| Formula | System | Method | Mean length of the bonds involved in the stretch [Å] |
|---|---|---|---|
| α-cristobalite SiO2(101) with 4.9 single silanols per nm² | band of the C-O stretch of CO bonded to Ru (the lower in wavenumber of 2 such; one mode per cell) at the reacting site before the step O-Ru(C5H5)(CO)2* + H2O → O-Ru(OH)(CO)2* + CpH (earlier: RuCpEt(CO)2 binds at O-H and loses Et as C2H6), 1.6 nm² cell | rev-vdW-DF2 | 1.160 |